Computed values

| Compound | Space group | Method | Remark | Formation energy [eV per atom] |
|---|---|---|---|---|
| tetragonal Ta2NbMo5 | I4/mmm | SG4 | doubtful: it includes the strain energy of another functional's geometry | -0.14 |
| cubic ordered Cd0.25Hg0.75S | P-43m | AM05 | doubtful: it includes the strain energy of another functional's geometry | -0.25 |
| Ge3Sn3Si2 | Cm | PBEsol+D3(BJ) | doubtful: it includes the strain energy of another functional's geometry | 0.06 |
| tetragonal Zr4NbN4 | I4/m | PBEsol | - | -1.69 |
| tetragonal PtIn5 | I4/mcm | vdW-DF-C09 | doubtful: it includes the strain energy of another functional's geometry | -0.17 |
| ScMo2Al4 | I4/mmm | MS0 | - | -0.37 |
| monoclinic Mg2CdSe3 | Cc | PET-OMAD-S+D3(BJ) (machine-learned potential) | - | -0.94 |
| monoclinic Ag4Au4Al | Cm | r2SCAN+D3(BJ)-ATM+SOC | doubtful: it includes the strain energy of another functional's geometry | -0.11 |